Task: estimate the harmonic transition-state theory on rev-vdW-DF2 result for HCOOH* dissociation to CHOH* + O* on (CH3)3CN/Mo(110) with 1.7 (CH3)3CN species/nm² (in-plane cell area 1.75 nm²) (remark: this method missed its lab check on clean surfaces' barriers).
Answer: log10 of the forward rate constant in s⁻¹ (200 °C) 9.0, log10 of the forward rate constant in s⁻¹ (300 °C) 9.8, log10 of the forward rate constant in s⁻¹ (400 °C) 10.3 and log10 of the backward rate constant in s⁻¹ (300 °C, per site at unit coverages) -1.8

Q: What does harmonic transition-state theory on r2SCAN+rVV10//rev-vdW-DF2 give for *CHCCHCHCO → *CHCCHCHC + *O over Ir(100) (remark: the same calculation in rev-vdW-DF2 missed its lab check on barriers)?
A: The log10 of the forward rate constant in s⁻¹ (200 °C) is 4.2, the log10 of the forward rate constant in s⁻¹ (300 °C) is 5.7, the log10 of the forward rate constant in s⁻¹ (400 °C) is 6.7 and the log10 of the backward rate constant in s⁻¹ (300 °C, per site at unit coverages) is 5.8.

Task: estimate the harmonic transition-state theory on r2SCAN+rVV10//rev-vdW-DF2 result for CH3CH2I(ads) → CH3CHI(ads) + H(ads) on Me-amd-precovered (3.1 nm⁻²) Ru(0001) (1.59 nm² cell, Me-amd: N,N'-dimethylacetamidinate) (remark: the same calculation in rev-vdW-DF2 missed its lab check on clean surfaces' barriers; the barrier may be too high, as the path starts above the reactants' lowest state; further bonds break past the saddle).
Answer: log10 of the forward rate constant in s⁻¹ (200 °C) -5.2, log10 of the forward rate constant in s⁻¹ (300 °C) -2.1, log10 of the forward rate constant in s⁻¹ (400 °C) 0.0, log10 of the backward rate constant in s⁻¹ (300 °C, per site at unit coverages) 9.2 and log10 of the reaction probability per collision from the gas (300 °C, if the layer doesn't block it) -10.8

Q: What does harmonic transition-state theory on RPBE//rev-vdW-DF2 give for Rh(acac)3(ads) + O(ads) → Rh(acac)2(ads) + CH3C(O)2CHC(CH3)O(ads) on Rh(100) (acac: acetylacetonate) (remark: the path may rise further; only an estimate, as no saddle converged)?
A: The log10 of the forward rate constant in s⁻¹ (200 °C, per site at unit coverages) is 1.2, the log10 of the forward rate constant in s⁻¹ (300 °C, per site at unit coverages) is 3.3, the log10 of the forward rate constant in s⁻¹ (400 °C, per site at unit coverages) is 4.7 and the log10 of the backward rate constant in s⁻¹ (300 °C, per site at unit coverages) is 4.4.